Formula, Symmetry, Case, Method, Remark, Electron band mass [m_0]
Rb3NaAu2Sb2, Pm, on the lattice of K3NaAu2Sb2, GGA-PBEsol, -, 0.31
Ba2HfSe4, P21/m, +2.25% shear strain between [100] and [010], HSE, -, 0.61
HfPtS4, P1, at 1.5 GPa, r2SCAN+rVV10, -, 0.71
InAlO3, R3c, -, rev-vdW-DF2, -, 0.30
Sr2CoZnO2S2, P3m1, on the lattice of Sr2CoZnO2Se2, GGA-PBEsol, doubtful: the gap is so narrow that the bands may be inverted, 2.57
C28H30O2S2, P-1, at 3 GPa, DFT-LDA, -, 1.07
AlBiO3, C2/m, "+2% biaxial strain in the (001) plane, other dimensions held", r²SCAN, -, 0.73
Cs2Mg2KTlTe4, Cm, +1.5% shear strain between [100] and [010], N12, -, 0.39